isolated neutral Al–K diatomic system, lowest-energy electronic solution found, interaction potential in units of the bare nucleus–nucleus Coulomb energy by scalar-relativistic r2SCAN (remark: not checked against measurements) → interatomic screening function at 0.9 Å separation 0.0286, interatomic screening function at 1 Å separation 0.0223, interatomic screening function at 1.1 Å separation 0.0168, interatomic screening function at 1.2 Å separation 0.0124, interatomic screening function at 1.3 Å separation 0.00913, interatomic screening function at 1.4 Å separation 0.00678